With r²SCAN+rVV10, we obtain for C12H11NO3S2 in P21, No. 4 an elastic constant C44 of 3.7 GPa, an elastic constant C55 of 3.8 GPa, an elastic constant C66 of 8.0 GPa, an elastic constant C15 of 0.3 GPa, an elastic constant C25 of 0.9 GPa and an elastic constant C35 of -1.5 GPa.
Calculations on BiSbTe2S in R3m, No. 160 with r²SCAN+rVV10 yield an elastic constant C11 of 82.4 GPa, an elastic constant C12 of 21.0 GPa, an elastic constant C13 of 17.2 GPa, an elastic constant C33 of 32.3 GPa, an elastic constant C44 of 15.1 GPa and an elastic constant C14 of -7.8 GPa.
Calculations on the zirconium gold carbide Zr3AuC in Cmcm, No. 63 with r²SCAN yield an elastic constant C11 of 270 GPa, an elastic constant C12 of 109 GPa, an elastic constant C13 of 92.9 GPa, an elastic constant C22 of 198 GPa, an elastic constant C23 of 101 GPa and an elastic constant C33 of 285 GPa.
With r²SCAN, we obtain for the calcium platinum germanide Ca2Pt3Ge2 in C2/m, No. 12 an elastic constant C11 of 116 GPa, an elastic constant C12 of 81.5 GPa, an elastic constant C13 of 43.2 GPa, an elastic constant C22 of 138 GPa, an elastic constant C23 of 75.9 GPa and an elastic constant C33 of 191 GPa.